Computed values

HfN (Fm-3m), Ga migration by the interstitial mechanism / optB86b-vdW on r2SCAN geometries (remark: not checked against measurements) / energy of the true interstitial above the lowest form, where it takes a host atom's site: 3.00 eV
Nb2N (P-31m), Si migration by the interstitial mechanism / RPBE on r2SCAN geometries (remark: not checked against measurements) / energy of the true interstitial above the lowest form, where it takes a host atom's site: 0.62 eV
Pd2Si (P-62m), Os migration by the interstitial mechanism / r2SCAN (remark: not checked against measurements) / energy of the true interstitial above the lowest form, where it takes a host atom's site: 0.33 eV